Compound, Symmetry, System, Method, Remark, Result
BaHfBi2O8, "C2/m, monoclinic", -, MACE-MPA-0 (machine-learned potential), without LO-TO splitting, highest-frequency Γ mode without LO–TO splitting 638 cm⁻¹
NaNbS2, P-6m2, -2% biaxial strain in the (0001) plane, DFT-r2SCAN, -, CBM effective mass 0.52 m_0
Cs4RbKBi2, P-6m2, -, DFT-HSE06, -, atomic volume 55.0 A^3/atom
LiAg2Cl3, "Cmmm, orthorhombic", -, DD-RSH-CAM, -, onset energy of strong light absorption (abs. coeff. 10/μm) 6.379 eV; optical reflectance for 589 nm light 8.764 %; refractive index at 589 nm 1.841; extinction coefficient at 589 nm 0.000; refractive index at 193 nm 2.486; extinction coefficient at 193 nm 0.187
LuAsO3, R3m, -, DFT-r2SCAN, -, bulk modulus K 83 GPa
AgCuZnSiS4, "I-4, tetragonal", -, PET-OMAD-S+D3(BJ) (machine-learned potential), -, bulk modulus K 88 GPa
Tl5Sn3, P4/mmm, -, DFT-PBEsol, -, D(E) averaged from about 0.2 eV below to about 0.2 eV above E_F 0.486 states/eV per atom; elastic constant C11 68.12 GPa; elastic constant C12 20.90 GPa; elastic constant C13 32.30 GPa; elastic constant C33 54.22 GPa; elastic constant C44 12.23 GPa
FeCu12In3, P4/mmm, on the lattice of FePt12In3, DFT-HSE06, -, D(E) averaged from about 0.4 eV below to about 0.4 eV above E_F 0.294 states/eV per atom; DOS spin polarization near E_F -7.30 %; maximum spin magnetic moment on a single atom 3.212 μ_B